Mg2In2O5 (space group P-3m1) | r2SCAN+rVV10 | atomic volume: 11.7 A^3/atom
Hf7TaN4 (space group P3m1), biaxially strained by -0.8% in the (0001) plane | r2SCAN | strain component in the direction normal to (0001): 0.447 %
SrBa2YTe4 (space group P2/m) | AM05 | density of electronic states g(E) within roughly 0.2 eV on either side of the Fermi level: 0.320 states/eV per atom
C8H28F6N2O4V2 (space group P-1), under 2 GPa pressure | LDA | highest spin moment of any atom: 0.959 μ_B
Be4NaAs3 (space group R-3m) | HSE06 (remark: doubtful: it includes the strain energy of another functional's geometry) | E_f: -0.30 eV/atom
GaAgSO (space group P1), P1-type order, 55% pairs of dissimilar atoms | GW (G₀W₀@r2SCAN) (remark: doubtful: a label or description may not fit the structure that was computed) | theoretical energy gap: 1.84 eV
In4Au3AgO8 (space group R-3m) | PBEsol | E_f: -1.03 eV/atom
AlGa2PSe3 (space group Cm) | r2SCAN | E_f: -0.73 eV/atom
CrW2HfN2 (space group P4mm) | r2SCAN | E_f: -0.67 eV/atom
Bi2ScBa3O9 (space group P-3m1) | TM | density of electronic states g(E) within roughly 0.4 eV on either side of the Fermi level: 0.103 states/eV per atom
V2MnPbK2O8 (space group P-3m1) | PBEsol+SOC | highest spin moment of any atom: 4.391 μ_B | maximum absolute local orbital moment: 0.004 μ_B
As2SSe2 (space group C2/m), under 2 GPa pressure | rMS-RPBEl (remark: doubtful) | harmonic average of the effective mass of holes over crystal directions: 0.410 mₑ
Co2Mg (space group Fd-3m) | PBEsol+DMFT | theoretical energy gap: 0.00 eV
LaSnTe3 (space group P-31m) | LDA | CBM effective mass: 0.50 mₑ
In2Cu2Te3S (space group C2), +2.4% [001] uniaxial strain | r2SCAN | theoretical energy gap: 0.37 eV
Zn2Hg2CdSe5 (space group R3m) | r2SCAN+D3(BJ) | E_f: -0.54 eV/atom